Simulation summary

TiIrCoGe (titanium iridium cobalt germanide) in I-4m2, No. 119, neutral germanium-on-cobalt antisite defect, pure-element reservoirs, 32-atom supercell / DFT-HSE06 (remark: doubtful: it includes the strain energy of another functional's geometry) / formation energy E_f: 2.47 eV
Ca2Cu3ZnGe4 in P-4m2, neutral Ca-on-Cu antisite (4-fold site), 30-atom cell, from the pure elements / DFT-r2SCAN / formation energy E_f: 0.80 eV
Ag2CaGeSi in I4mm, No. 107, neutral silicon-on-germanium antisite defect, pure-element reservoirs, 25-atom supercell / DFT-PBEsol / formation energy E_f: 0.00 eV
CaBi2O6 (calcium bismuth oxide) in P-31m, No. 162, neutral missing oxygen atom, pure-element reservoirs, 27-atom supercell / SevenNet-0+D3(BJ) (machine-learned potential) / formation energy E_f: 1.63 eV
In5AlAs6 in C2, neutral In vacancy (site 1 of 5), 36-atom cell, from the pure elements / MS-B86bl (remark: doubtful: it includes the strain energy of another functional's geometry) / formation energy E_f: 3.34 eV
Ca3CuIn3Si2 (calcium copper indium silicide) in P31m, No. 157, neutral missing silicon atom, pure-element reservoirs, 27-atom supercell / DFT (LDA) (remark: doubtful: it includes the strain energy of another functional's geometry) / formation energy E_f: 0.94 eV
AgFr2SbCl6 in Fm-3m, No. 225, neutral missing francium atom, pure-element reservoirs, 30-atom supercell / r2SCAN+D3(BJ) / formation energy E_f: 4.56 eV
Ti-Mo-Cu compound TiMoCu in P4/nmm, No. 129, neutral molybdenum-on-copper antisite defect, pure-element reservoirs, 24-atom supercell / vdW-DF3-opt1 (remark: doubtful: it includes the strain energy of another functional's geometry) / formation energy E_f: 1.00 eV
Co3Si2 (cobalt silicide) in P-6m2, No. 187, neutral missing silicon atom (8-fold site), 30-site supercell, μ_Co at the Co-rich limit / PET-OMat-S (machine-learned potential) / formation energy E_f: 2.59 eV
NiCo2Te4 (nickel cobalt telluride) in I4_1/amd, No. 141, neutral missing cobalt atom, pure-element reservoirs, 28-atom supercell / SevenNet-0 (machine-learned potential) / formation energy E_f: 0.20 eV
Pt3SnSSe7 in P3m1, No. 156, neutral missing selenium atom (site 4 of 7), pure-element reservoirs, 36-atom supercell / MS1 (remark: doubtful: it includes the strain energy of another functional's geometry) / formation energy E_f: 1.77 eV
KBr3 in R-3m, neutral K vacancy, 32-atom cell, Br-rich / DFT-HSE06 (remark: doubtful: it includes the strain energy of another functional's geometry) / formation energy E_f: 1.10 eV
Pt3GaO8 (platinum gallium oxide) in R-3m, No. 166, neutral gallium-on-platinum antisite defect, pure-element reservoirs, 24-atom supercell / GAM (remark: doubtful: it includes the strain energy of another functional's geometry) / formation energy E_f: -2.63 eV
Si6C5Ge in Pm, No. 6, neutral missing silicon atom (site 1 of 6), pure-element reservoirs, 24-atom supercell / r2SCAN-L (remark: doubtful: it includes the strain energy of another functional's geometry) / formation energy E_f: 0.10 eV
Zr8CO3 in C2/m, No. 12, neutral carbon self-interstitial, pure-element reservoirs, 36-atom supercell / DFT-HSE06 (remark: doubtful: it includes the strain energy of another functional's geometry) / formation energy E_f: -1.57 eV
Ca-Zn-Al-Sn compound Ca3ZnAl3Sn2 in P31m, No. 157, neutral zinc self-interstitial, pure-element reservoirs, 27-atom supercell / r2SCAN-L (remark: doubtful: it includes the strain energy of another functional's geometry) / formation energy E_f: 1.57 eV
Ru-Co-Ni-Al compound RuCo2Ni3Al6 in I4mm, No. 107, neutral missing cobalt atom (14-fold site), pure-element reservoirs, 24-atom supercell / GAM (remark: doubtful: it includes the strain energy of another functional's geometry) / formation energy E_f: 2.07 eV
Ca2BiAs (calcium bismuth arsenide) in P4/mmm, No. 123, neutral bismuth-on-arsenic antisite defect, pure-element reservoirs, 32-atom supercell / DFT-r2SCAN (remark: doubtful) / formation energy E_f: 0.81 eV
Sr3Cu4As4 (strontium copper arsenide) in P-3m1, No. 164, neutral missing arsenic atom (3-fold site), pure-element reservoirs, 33-atom supercell / DFT-HSE06 (remark: doubtful: it includes the strain energy of another functional's geometry) / formation energy E_f: 3.41 eV
GaIn7As5Sb3 in Pm, No. 6, neutral arsenic-on-antimony antisite defect (site 2 of 3), pure-element reservoirs, 32-atom supercell / DFT-HSE06 (remark: doubtful: it includes the strain energy of another functional's geometry) / formation energy E_f: -0.32 eV
dizirconium carbide in P-3m1, No. 164, neutral zirconium self-interstitial, 27-site supercell, μ_C at the C-rich limit / DFT (LDA) (remark: doubtful: it includes the strain energy of another functional's geometry) / formation energy E_f: 4.64 eV
Ta2CSi in P6_3/mmc, No. 194, neutral carbon-on-silicon antisite defect, pure-element reservoirs, 32-atom supercell / MACE-MPA-0 (machine-learned potential) / formation energy E_f: 2.26 eV
Sc2AsSe in P4/mmm, neutral Se vacancy, 32-atom cell, from the pure elements / DFT-r2SCAN / formation energy E_f: 4.30 eV
Pt-Ni-Cu-Al compound PtNiCuAl3 in P3m1, No. 156, neutral missing platinum atom, pure-element reservoirs, 36-atom supercell / DFT-r2SCAN / formation energy E_f: 2.41 eV
TaW3N4 (tantalum tungsten nitride) in Pmm2, No. 25, neutral missing tantalum atom, pure-element reservoirs, 32-atom supercell / DFT-HSE06 (remark: doubtful: it includes the strain energy of another functional's geometry) / formation energy E_f: 0.31 eV
FrAg2CuSe2 in C2/m, neutral Ag vacancy, 24-atom cell, from the pure elements / DFT-PBEsol / formation energy E_f: 1.13 eV
Al3In5P3As5 in Pm, No. 6, neutral missing phosphorus atom (next to 1 Al and 3 In), pure-element reservoirs, 32-atom supercell / DFT-HSE06 (remark: doubtful: it includes the strain energy of another functional's geometry) / formation energy E_f: 2.79 eV
ordered Zr0.8Ti0.2N in I4/m, No. 87, neutral nitrogen self-interstitial, pure-element reservoirs, 30-atom supercell / PET-MAD-S 1.6 (machine-learned potential) / formation energy E_f: 2.60 eV
AlInB2N4 in Pm, No. 6, neutral missing boron atom (site 1 of 2), pure-element reservoirs, 32-atom supercell / DFT-PBEsol / formation energy E_f: 6.65 eV
ordered Cs0.5Rb0.5C in Pnma, No. 62, neutral missing cesium atom, pure-element reservoirs, 32-atom supercell / r2SCAN+D3(BJ)-ATM (remark: doubtful: it includes the strain energy of another functional's geometry) / formation energy E_f: 3.17 eV
Fr2Tl3I5 (francium thallium iodide) in C2/m, No. 12, neutral missing thallium atom (5-fold site), pure-element reservoirs, 30-atom supercell / PET-MAD-S 1.6+D3(BJ) (machine-learned potential) / formation energy E_f: 0.14 eV
ordered Ag2Se0.25Te0.75 in P1, No. 1, neutral missing silver atom (next to 3 Ag, 1 Se and 3 Te), pure-element reservoirs, 24-atom supercell / r2SCAN+D3(BJ)+SOC (remark: doubtful: it includes the strain energy of another functional's geometry) / formation energy E_f: 0.59 eV